| compound | case | functional | remark | energy gain per atom on clustering of isolated adatoms (positive if clustering is favourable) [eV] | ΔE per atom relative to bulk metal [eV] | E_bind per atom, free-atom reference (positive = stable) [eV] |
|---|---|---|---|---|---|---|
| cluster of 2 Ti atoms on the clean β-Si3N4(0001) surface | minimum-energy geometry found, adsorbate–surface reaction allowed | rev-vdW-DF2 | the same calculation in r2SCAN+rVV10 missed its lab check; it reacts with the surface, and a lower structure may well be missing; the surface is metastable, as it has a lower form | -0.59 | -1.81 | 7.19 |